| Compound | Space group | Functional | Remark | Result |
|---|---|---|---|---|
| Sn2Sb2Te3Se2 | Cm | LDA | - | theoretical band gap 0.00 eV |
| CaSc2HfO6 | R-3, rhombohedral | PBEsol | doubtful | hole mass (harmonic mean over directions) 1.133 m_e |
| MgLa2Y | P4/mmm, tetragonal | r2SCAN | - | lowest optical phonon at the zone centre (negative if imaginary) -27.36 cm⁻¹ |
| Pd5PtSn2 | I4/mmm, tetragonal | optB88-vdW | - | formation energy -0.48 eV/atom |